crystal  space group  case  functional  remark  result
β-Si$_{3}$N$_{4}$(0001) functionalized with NH$_{2}$ at 6.0/nm² and NH at 6.0/nm²  -  band of the Si-N stretch of NH2 bonded to Si (mixed with the motion of the slab's own bonds; the higher in wavenumber of 2 such; 3 modes per cell) at the reacting site after the step Ru(dmbd)(CO)3 → Ru(dmbd)(CO)2* + CO (dmbd = 2,3-dimethylbutadiene), lateral cell size 1.5 nm²  GGA-PBEsol  not checked against measurements; the product may have lower forms  infrared band strength per cell for out-of-plane polarisation 43 km/mol
amorphous HfO$_{2}$ with 6.7 OH/nm²  -  band of the O-H stretch of hydrogen-bonded OH bonded to two Hf (the lower in wavenumber of 2 such; one mode per cell) at the reacting site after the step O-H* + O-HfCl3* → (O)2HfCl2* + HCl (earlier: HfCl4 binds at O-H and loses Cl as HCl), lateral cell size 1.2 nm²  GGA-PBEsol  one small patch, and a learned potential made the glass; the product may have lower forms  ⟨d⟩ of the stretching bonds 0.988 angstrom
product adduct Sb(N(CH$_{3}$)$_{2}$)2(NH$_{2}$NH)···HN(CH$_{3}$)$_{2}$ of the gas-phase protolysis of Sb(N(CH$_{3}$)$_{2}$)3 by N$_{2}$H$_{4}$  -  singlet state  ωB97X-D3(BJ)  -  entropy difference ΔS vs. free reactants (298 K, 1 bar) -144.2 J/(mol K); sum of Hirshfeld atomic charges Σq over the fragment from reactant 1 0.06 e
hydroxylated hexagonal La$_{2}$O$_{3}$(0001) (10.0 OH nm⁻²)  -  reaction O-H* + ZrCl4 → O-ZrCl3* + HCl (first ligand exchange), 1.20 nm² slab cell  RPBE//r2SCAN+rVV10  not checked against measurements  E(separated products) − E(separated reactants) -1.23 eV; best-site reaction energy including product desorption, from separated reactants to separated products (best of the sites found) -1.28 eV; reaction energy ΔE, separated reactants → adsorbed products (before desorption) -1.44 eV; desorption energy of the gaseous product 0.20 eV
amorphous InGaZnO4 of low density (4.75 g/cm³)  -  O atom (of a hydroxyl; neighbours In at 2.20 Å (which has 4 O), In at 2.25 Å (5 O), In at 2.34 Å (6 O); H at 0.972 Å; 0.97 Å from the defect) at interstitial H (charge +1; as a hydroxyl; nearest metals In at 2.5 Å, In at 2.6 Å, In at 2.7 Å, Zn at 2.9 Å and Ga at 3.2 Å), 1 eV broadening, energy scale calibrated to ZnO's measured peak  LAK with a full core hole on r2SCAN geometries  such values missed their lab check; a learned potential made the glass  oxygen K-edge XAS onset (0.25 Mb cross-section threshold) 533.39 eV; center of gravity of the O K-edge absorption from 528 to 548 eV 538.99 eV; O K-edge XANES peak energy (peak 1 of 2) 535.2 eV; O K-edge NEXAFS peak energy (2nd peak out of 2) 538.2 eV
uncovered (111) face of rhodium  -  C atom (in C5H4; bonded to H and 2 C, and to Rh of the surface; one of 4 alike) of the adsorbed product of the step C5H5* → C5H4* + H* (earlier: Cp is adsorbed alone), 1.01 nm⁻² coverage  r2SCAN ΔSCF on r2SCAN+rVV10 geometries  not checked against measurements; the product may have lower forms  core-level C 1s binding-energy shift (relative to C bonded to H and 2 C in gaseous CpH, C-C 1.35 to 1.46 Å, after adding the adsorbate-free surface's work function) -1.45 eV; initial-state part of the C 1s shift (relative to C bonded to H and 2 C in gaseous CpH, C-C 1.35 to 1.46 Å, after adding the adsorbate-free surface's work function) 1.75 eV; final-state (screening) part of the C 1s shift (relative to C bonded to H and 2 C in gaseous CpH, C-C 1.35 to 1.46 Å, after adding the adsorbate-free surface's work function) -3.20 eV
amorphous In-Zn oxide (In:Zn = 1:3)  -  O atom (neighbours Zn at 2.01 Å (which has 4 O), Zn at 2.05 Å (4 O), Zn at 2.06 Å (4 O), In at 2.18 Å (5 O)), defect-free, quenched sample 5, 1 eV broadening, energy scale calibrated to ZnO's measured peak  LAK with a full core hole on r2SCAN geometries  not checked against measurements; a learned potential made the glass  absolute height of the 1st of 3 peaks in the oxygen K-edge absorption spectrum 1.13 Mb; O K-edge absorption cross section at the 2nd of 3 peaks 0.63 Mb; oxygen K-edge X-ray absorption cross section at peak 3 of 3 0.45 Mb
pristine (101) facet of anatase TiO$_{2}$  -  Al atom (bonded to O and 2 C, and to O of the surface) of intact adsorbed AlMe2(OiPr), 0.86 nm⁻² coverage  r2SCAN on r2SCAN+rVV10 geometries  -  Bader charge on Al in the ground state 2.37 e; atoms-in-molecules (AIM) charge on Al with the core vacancy present and its charge counted 2.57 e; adsorbate Bader electron gain in the core-hole state (overstates charge transfer) 0.23
rutile tin dioxide  P4$_{2}$/mnm, No. 136  rhodium substituting for tin, charge +1, spin 1, about D2h symmetry, nucleus: O with 1 Rh at 1.96 Å and 2 Sn at 2.10 to 2.13 Å, 1.96 Å from the atom with the most spin, mean of 4 alike  r2SCAN on HSE06 geometries  -  ∫(ρ↑ − ρ↓) dV over the atom's Voronoi cell 0.130 electrons
Ta$_{2}$N (ditantalum nitride)  P-31m, No. 162  vacancy-mediated migration of potassium, Ta-site substitutional–vacancy pair, vacancy also on the Ta site  r²SCAN  -  Bader charge of K in the lowest-energy configuration 0.60 e; magnetic moment of K in the lowest-energy state 0 Bohr magnetons; relaxation volume in the lowest-energy state -0.4 Å^3; d$_{min}$(K-N) in the lowest-energy configuration 2.64 angstrom; d$_{min}$(K-Ta) in the lowest-energy configuration 2.76 angstrom
the aqueous cleavage of the Si-O bond of Si(OSiH3)(OH)2-OSiH3 (a cluster model of SiO2) by water  -  6 further explicit waters, in pure water, associative path  PBE0-D3(BJ)/SMD//B3LYP-D4  this method missed its lab check  effective activation Gibbs energy at 25 °C (maximum rise above the lowest preceding minimum, reactants included) 73.4 kJ/mol; log10 of the per-bond transition state theory rate in s⁻¹ at 25 °C in pure H2O -0.1
HfN (hafnium nitride)  Fm-3m, No. 225  freestanding [100]-oriented nanowire, 0.76 nm in diameter,, 18-atom Hf$_{9}$N$_{9}$ repeat unit  r²SCAN  -  average change in bond distances from the unrelaxed bulk cut to the optimized geometry -1.5 %; maximum wire width measured from nucleus to nucleus 6.3 angstrom
wurtzite gallium nitride  -  complex of arsenic substituting for nitrogen and iron substituting for gallium, charge 0, spin 5/2, about C3v symmetry, nucleus: Fe with 3 N at 1.95 Å and 1 As at 2.30 Å, part of the defect and with the most spin  PBEsol on HSE06 geometries  -  ∫(ρ↑ − ρ↓) dV over the atom's Voronoi cell 3.662 electrons
a-InGaZnO (In:Ga:Zn = 2:1:3)  -  O atom (bonded to 1 Ga and 3 Zn at 1.82 to 2.23 Å), defect-free quenched configuration #5  LAK on r2SCAN geometries  such values missed their lab check; a learned potential made the glass  C_Q (e²qQ/h) of ¹⁷O -2.38 MHz
alpha-aluminum oxide  R-3c, No. 167  bismuth substituting for aluminum, charge +1, spin 1/2, about C3 symmetry, nucleus: O with 3 Al at 1.87 to 2.01 Å and 1 Bi at 2.22 Å, 2.22 Å from the atom with the most spin, mean of 3 alike  HSE  -  isotropic ¹⁷O hyperfine constant A$_{iso}$ -19.7 MHz; A$_{dip}$(¹⁷O) (A∥ = A$_{iso}$ + 2A_dip) -10.5 MHz; electric quadrupole interaction constant eQV_zz/h of O-17 2.39 MHz; asymmetry parameter of the electric-field-gradient (EFG) tensor 0.64; ∫(ρ↑ − ρ↓) dV over the atom's Voronoi cell 0.058 electrons; PAW-sphere s spin population of the atom 0.003 electrons
TiAl$_{3}$ (titanium trialuminide)  I4/mmm, No. 139  vacancy-mediated migration of bismuth, Al-site substitutional–vacancy pair, vacancy also on the Al site  RPBE on r2SCAN geometries  not checked against measurements; an upper bound; activation energies built on it missed their lab check  in-plane migration barrier, (001) plane 0.95 eV; upper bound on the 3D migration barrier 1.62 eV; highest saddle-point energy for solute jumps, relative to the most stable solute–vacancy pair 0.49 eV
the gas-phase oxidative addition Pt(CH3)2(CO)2 + CH3CH2I → Pt(C2H5)(CH3)2I(CO)2  -  -  ωB97X-D3(BJ)  -  Hirshfeld charge on Pt in the product 0.44 e
HfF$_{4}$ (-111) surface  -  reaction Hf(C2H5)3* + F* → Hf vacancy + HfF(C2H5)3(g) at a top Hf atom (originally bonded to 6 F), lateral cell area of 1.78 nm²  rev-vdW-DF2//r2SCAN+rVV10  not checked against measurements  ΔE$_{des}$ of the etch product 1.87 eV
4H-SiC(0001), with one OH on each top Si atom  -  band of the symmetric C-H stretch of CH3 bonded to N (6 modes per cell) at the reacting site after the step O-H* + Hf(NMe2)4 → O-Hf(NMe2)3* + HNMe2, 1.0 nm² cell  r2SCAN+rVV10  an idealized termination; the product may have lower forms  intensity-weighted harmonic frequency ΣI_iω_i/ΣI_i 2933 1/cm; anharmonic vibrational frequency in the Morse approximation 2804 1/cm; harmonic vibrational frequency upon H-to-D isotopic substitution 2107 1/cm
shorted capacitor of polar (Pca21) Hf0.5Zr0.5O2 (001) on Ti-ended TiN(111) and under Nb-ended NbN(111)  -  8 cation planes thick, ordered alloy, rock-salt TiN and rock-salt NbN strained to fit the film, abrupt single-domain model, polarization counted from cubic fluorite, at the top electrode  TASK on r2SCAN+rVV10 geometries  the same calculation in r2SCAN+rVV10 missed its lab check; an electrode reconstructed; electrons in the film probably pin an interface's barrier; includes any change in the interface's bonding  n-type SBH difference between polarization states (away from minus toward the electrode) 0.86 eV
a C dangling bond (backed by three Si, a C adatom over a second-layer C) with added OH near the interface of SiO2 on the polar faces of 4H-SiC  -  0.4 Å into the amorphous SiO2 from interface 1, the Si face, (0001), of 4H-SiC against SiO2  r²SCAN  one site in one model; a lower structure may be missing; the defect moves or rebonds away from this site; its depth differs with its charge; the same calculation in HSE06 missed its lab check  Fermi level above the 4H-SiC VBM at which charge states +2 and 0 have equal formation energy 0.42 eV
AlN(0001) with 3/4 ML of F (1 ML = one per top-layer Al atom)  -  surface Al atom (bonded to 3 N; 2.0 Å below the adsorbate-free surface's top heavy atom) beside intact adsorbed MoO2Cl2, 1.00 nm⁻² coverage  r2SCAN ΔSCF on r2SCAN+rVV10 geometries  its lab check passed, but had no case like this; the slab has an unscreened polarization field; the slab's own field lowers the top's lines by roughly 0.55 eV against the substrate's; its calibration, in a metal, may not carry over; a bond of the surface opens  E$_{B}$(Al 2p3/2) (adsorbate-free surface E$_{vac}$ = 0, calibrated to one experimental line) 80.74 eV
uncovered (110) face of molybdenum  -  band of the antisymmetric Mo-O stretch of O bonded to C and three Mo (one mode per cell) at the reacting site before the step OMe* → H2C=O* + H* (earlier: OMe is adsorbed alone), lateral cell size 1.1 nm²  rev-vdW-DF2  such values missed their lab check in r2SCAN+rVV10  harm. freq. 319 1/cm
α-quartz silica  P3$_{2}$21, No. 154  complex of hafnium substituting for silicon and sulfur substituting for oxygen, charge +1, spin 1/2, about C1 symmetry, nucleus: O with 2 Si at 1.62 Å, 3.25 Å from the atom with the most spin  HSE  -  smallest-magnitude principal value of the ¹⁷O hyperfine tensor -5.16 MHz; intermediate-magnitude principal value of the ¹⁷O hyperfine tensor -5.18 MHz; ¹⁷O A-tensor eigenvalue of largest magnitude -11.4 MHz; A$_{iso}$^core(¹⁷O) 1.43 MHz